Calculated properties

With HSE06, we obtain for sodium incorporated on the titanium sublattice in tetragonal perovskite barium titanium oxide (remark: the perfect host is probably unstable at 0 K) a lowest stable charge state of -3 e.
Calculations on nitrogen incorporated on the oxygen sublattice in normal spinel magnesium aluminum oxide with r2SCAN with HSE06 band edges (remark: this method missed its lab check) yield a lowest stable charge state of -1 e.
With r2SCAN+rVV10 with HSE06 band edges, we obtain for cobalt incorporated on the germanium sublattice in α-germanium monotelluride (remark: a charge may not be stable; this method missed its lab check) a lowest stable charge state of -3 e.
With HSE06, we obtain for tungsten incorporated on the silicon sublattice in 4H-carborundum (P6_3mc) (on the 2a site with 4 C neighbours at a mean 1.88 Å) (remark: a charge may not be stable) a lowest stable charge state of -1 e.
With DD-RSH-CAM, we obtain for rhenium incorporated on the silicon sublattice in alpha-trisilicon tetranitride (P31c) (on the 6c site with 4 N neighbours at a mean 1.74 Å) (remark: the carriers may be the host's own; a charge may not be stable) a lowest stable charge state of -5 e.
With r2SCAN+rVV10 with HSE06 band edges, we obtain for C on W's site in 2H-WS2 (P63/mmc) (remark: a charge may not be stable) a lowest stable charge state of -2 e.
With HSE06, we obtain for zirconium incorporated on the tin sublattice in alpha-stannous oxide (P4/nmm) (remark: a further charge may be stable; this method missed its lab check) a lowest stable charge state of 0.00 e.
With r2SCAN+rVV10 with HSE06 band edges, we obtain for interstitial Cr in zinc-blende InP (F-43m) (remark: a lower state may be missing; a further charge may be stable) a lowest stable charge state of 0.00 e.